Calculated properties

compound, symmetry, functional, formation energy [eV per atom]
RbLaS2, R-3m, HSEsol, -1.8